{"compound": "3C-carborundum", "space_group": "F-43m", "system": "Sn_C center, charge +3, 3 unpaired electrons", "method": "PBEsol (partly with r2SCAN force constants) + T-matrix", "remark": "not checked against measurements; the defect's scattering is probably a little low; a charged defect's resonance can depend on the cell's size; leaves out scattering by the defect's spin or reorientation; from a small supercell, whose images affect the defect strongly", "lowest resonant phonon-scattering frequency (sharp or broad, from the scattering phase shifts) [THz]": 3.0}